Computed values

According to r2SCAN with HSE06 band edges, Lu vacancy in Lu3Ga5O12 (Ia-3d) has a FWHM at 300 K of the luminescence from electron capture by a centre of charge -2 of 0.68 eV.
At the r2SCAN with HSE06 band edges level, a native Sn interstitial (Sn_{i}) in β-tin(II) tetraborate (remark: further charges may be stable) shows a FWHM at 300 K of the luminescence from electron capture by a centre of charge +4 of 0.80 eV.
At the r2SCAN with HSE06 band edges level, interstitial N in BN (F-43m) shows a FWHM at 300 K of the luminescence from electron capture by a centre of charge 0 of 0.74 eV.
At the r2SCAN with HSE06 band edges level, Nb on Hf's site in Hf7ZrO16 (P1) (site 1a at 0.02 0.02 0.5) shows a PL FWHM (300 K, hole capture, initial charge 0) of 0.65 eV.